Q: What does HSE06 give for a Si vacancy in β-trisilicon tetranitride [P6_3/m, #176] (charge -3, spin 1/2, about Cs symmetry, nucleus: N with 2 Si at 1.66 Å, 2.64 Å from the atom with the most spin)?
A: The integrated p spin density inside the atomic PAW sphere is 0.093 electrons.

Task: estimate the HSE06 result for the complex formed by a Ge-for-Si substitution and a C-for-O substitution in alpha-quartz silicon(IV) oxide (charge 0, spin 1, about C1 symmetry, nucleus: O with 1 Si at 1.60 Å and 1 Ge at 1.74 Å, 2.93 Å from the atom with the most spin).
Answer: integrated p spin density inside the atomic PAW sphere 0.011 electrons

Q: What does HSE06 give for the complex formed by an O vacancy and an O vacancy in hexagonal lanthanum sesquioxide (charge +1, spin 1/2, on the O site with 6 La at a mean 2.73 Å and the O site with 4 La at a mean 2.39 Å, about Cs symmetry, nucleus: O with 6 La at 2.59 to 2.82 Å, 2.59 Å from the atom with the most spin)?
A: The integrated p spin density inside the atomic PAW sphere is 0.005 electrons.

Task: estimate the HSE06 result for a Cr-for-Ga substitution in beta-gallium sesquioxide (charge +1, spin 1, on the Ga site with 6 O at a mean 2.00 Å, about Cs symmetry, nucleus: O with 1 Cr at 1.85 Å and 2 Ga at 1.89 Å, 1.85 Å from the atom with the most spin).
Answer: integrated p spin density inside the atomic PAW sphere -0.056 electrons